First-principles data

Calculations on the (1 1 0) surface plane of RuPu (#221) (4.7 Å slab) with mBEEF (remark: doubtful: it includes the strain energy of another functional's geometry) yield a surface energy σ of 1.0 J m-2.

With LDA, we obtain for a neutral La interstitial in La8Ge5Sb (I-4) (28-atom cell) a DOS within ~0.4 eV of EF of 0.674 states/eV per atom.

Calculations on Ir7SbSi10 (#6) (pair in the middle configuration) with PBEsol (remark: doubtful) yield a defect–defect interaction energy (negative if attractive) of -0.732 eV.

Calculations on Zn_Al (site 1 of 3) in Al9Pd13 (#164) (substitution level 1/18) with r2SCAN (remark: doubtful) yield a ΔE_sub of 0.7 eV.

Calculations on Si_S in famatinite (Cu3SbS4) (substitution level 1/16) with HSE06 yield a ΔE_sub of 2.6 eV.

Calculations on the (0001) surface plane of RhRu2 (#164) (12.8 Å slab) with CHGNet 0.3.0 (machine-learned potential) yield a surface energy σ of 1.4 J m-2.

With HSE06, we obtain for neutral V_O (site 1 of 3) in KH3Cu2P2O8F2 (#12) (36-atom simulation cell) (remark: doubtful: the run may have ended in a false, metastable or unconverged electronic or spin state) a calculated largest Eg near the Fermi energy of 2.092 eV and a calculated energy gap between occupied and unoccupied states of 2.092 eV.

With PBEsol, we obtain for neutral V_Tl (site 1 of 2) in Tl3NaBr4 (#65) (32 atoms per supercell, pure elements as reference) a ΔEf of 1.4 eV.

Calculations on BiAg2LiRb3Sb (#6) with r2SCAN yield an average volume per atom of 36 Å³ per atom.

With AM05, we obtain for Bi_V in 211 MAX phase AlV2C (substitution level 1/16) a DOS within ~0.4 eV of EF of 0.601 states/eV per atom.

Calculations on CuNi8 (#139) with r2SCAN yield a cell parameter a of 7.414 Å, a c of 3.485 Å, a theoretical density of 9.242 g/cm³, an average nearest-neighbor distance of 2.445 Å and an average distance d_avg from Ni to the 12 nearest atoms of 2.467 Å.

With PBEsol, we obtain for a neutral Sc vacancy in Y2ScZn (P4mm) (32-atom cell, from the pure elements) a ΔEf of 1.8 eV.

With MACE-MPA-0 (machine-learned potential), we obtain for Si4CGe3 (#8) a Debye temperature (elastic) of 401.6 K.

Calculations on the (0 0 1) surface plane of Cu4CaP2 (#136) (5.6 Å slab) with SOGGA yield an E_vac − EF of 4.2 eV.

Calculations on neutral V_Ba (6-fold site) in NiBa4O6 (#167) (44-atom simulation cell) with r2SCAN yield a calculated largest Eg near the Fermi energy of 1.305 eV and a calculated energy gap between occupied and unoccupied states of 0.000 eV.

With r2SCAN, we obtain for the (1 1 0) surface plane of HfCuTlS3 (#63) (3.5 Å slab) an ionisation energy of 4.5 eV.

Calculations on Pd2CoFe2Ni2 (#6) with HSE06 (remark: doubtful: it includes the strain energy of another functional's geometry) yield a ΔE_mix vs. R3m Ni2Fe2Co3 and R3m Ni2Fe2Pd3 of -13.61 meV atom⁻¹.

With PBEsol, we obtain for Ti4HfSc3N8 (#12) an average volume per atom of 10 Å³ per atom.

With PBEsol+DMFT, we obtain for V3Te2 (#139) a largest persistent d-electron local moment in the paramagnet of 0.227 Bohr magnetons and a largest equal-time local magnetic moment of any d shell of 1.938 Bohr magnetons.

With r2SCAN+rVV10, we obtain for a free-standing 2D crystal of MnV2Br6 (#12) (2-layer stack) (remark: not the ground state) a CBM depth below vacuum of 3.7 eV.

Calculations on a sheet of HfZrS2Te2 with mBEEF yield an ionisation energy of 5.4 eV.

Calculations on neutral Ca_Ba in FeCaBa2O6 (#225) (30 atoms per supercell, pure elements as reference) with r2SCAN yield a ΔEf of 0.8 eV.

With MACE-MPA-0 (machine-learned potential), we obtain for Pb_Cu in ordered CuInS1.5Te0.5 (#5) (substitution level 1/8) a ΔE_sub of 0.6 eV.

Measurements on Mn3Si (Fm-3m) find an ordered moment of 1.72 μB (DO3, for Mn, B site). Calculations on Mn3Si (Fm-3m) with LDA yield a DOS within ~0.4 eV of EF of 1.118 states/eV per atom, a spin polarization near EF of 47.33 % and a highest spin moment of any atom of 1.816 Bohr magnetons.